Calculations on O diffusion along the coherent interface of Cu(111) with two sheets of h-BN (commensurate 1:1 interface supercell, rotated 0°, BN strained 0.7%/0.7%) with r²SCAN+rVV10 (remark: the same calculation in r2SCAN missed its lab check; an idealized interface) yield an O_i migration barrier, [-101] direction of 0.61 eV and an O_i migration barrier, [1-21] direction of 0.61 eV.

Calculations on O diffusion along the Σ11 (113)[1-10] symmetric tilt grain boundary in fcc Al with r2SCAN meta-GGA (remark: this method missed its lab check) yield an O_i migration barrier, [1-10] direction of 0.75 eV and an O_i migration barrier, [33-2] direction of 1.06 eV.

Calculations on oxygen diffusion along the CSL heterointerface of Cu(111) and β-phase Si<sub>3</sub>N<sub>4</sub>(0001) (commensurate 9:1 interface supercell, rotated 0°, Si<sub>3</sub>N<sub>4</sub> strained -0.3%/-0.3%) with RPBE (remark: the same calculation in r2SCAN missed its lab check; an idealized interface) yield an O_i migration barrier, [-101] direction of 2.62 eV and an O_i migration barrier, [1-21] direction of 2.62 eV.

With GGA-PBEsol, we obtain for O diffusion along the Σ7 (111) twist grain boundary in fcc Cu (remark: the same calculation in r2SCAN missed its lab check) an O_i migration barrier, [3-2-1] direction of 0.90 eV and an O_i migration barrier, [14-5] direction of 0.90 eV.